DFT results

When the reaction Mn* + 2 Cl* + 2 H2(g) → Mn vacancy + MnH2(g) + 2 HCl(g) at a top Mn atom (originally bonded to 5 Cl) on MnCl2 (10-14) surface (A = 1.58 nm² per surface cell) is calculated with ωB97M-V//r2SCAN+rVV10 (remark: r2SCAN+rVV10 missed its lab check on which materials etch), the overall reaction energy, normalised to the number of atoms removed is 6.53 eV.